Calculations on C$_{20}$H$_{28}$Cl$_{2}$O$_{4}$ [P2$_{1}$/c] with rVV10 yield an atomic volume of 9.0 Å3/atom.

With MEAM (force field), we obtain for Ni$_{5}$Co [Cmmm] an atomic volume of 11.0 Å3/atom.